amorphous SiO<sub>2</sub> surface with an OH density of 4.1 nm⁻², bis(cyclopentadienyl)dimethylhafnium adsorbed on a full inhibitor layer of bis(dimethylamino)dimethylsilane (bound by SiMe2(NMe2)2 + H* → SiC4H12N* + C2H7N; 2.1 per nm²), less one molecule per cell,, 1.45 nm² cell, gas at 10 Pa
functional: transition-state theory on ωB97M-V//r2SCAN+rVV10
remark: not checked against measurements; one patch of a glass that a learned potential made; the reference layer relaxed to a lower form; the slab has a lower form; with estimated vibrations
log10(θ) at adsorption-desorption equilibrium for the intact molecule, 250 °C, reactions ignored: -5.6